Formula; Space group; Theory; Mean imaginary dielectric constant ε₂ due to interband transitions at wavelengths of 800 to 2500 nm
SrIrAl intermetallic; Pbcm; r2SCAN; 25
Zr₃Nb₂Ga₃ intermetallic; P6₃/mcm; r2SCAN; 32
strontium nickel phosphide Sr₂NiP₂; C2/m; r2SCAN; 9.3
MnRh₅Al₄ intermetallic; P4/mmm; r2SCAN; 28
barium nickel antimonide BaNi₃Sb₂; C2/m; r2SCAN; 27
Hf₃Pd₃Al₂ intermetallic; P6₃/mcm; r2SCAN; 35
Ta5AlSi2; I4/mcm; r2SCAN; 42
manganese carbide Mn₅C₂; C2/c; r2SCAN; 39
K2Hg2Bi; Immm; r2SCAN+rVV10; 3.3
Cs3Cu8Se6; C2/m; r2SCAN; 1.2
scandium rhodium arsenide Sc₂RhAs₂; P6₃/mmc; r2SCAN; 14
LaRuGa₅ intermetallic; P4/mmm; r2SCAN; 33
zirconium gold carbide Zr₄AuC₂; Cmcm; r2SCAN; 32
CrPd₅Au₂ intermetallic; I4/mmm; r2SCAN; 38
Cu₃Au₄Al₂ intermetallic; C2/m; r2SCAN; 15
strontium copper phosphide Sr₂Cu₆P₅; I4/mmm; r2SCAN; 9.0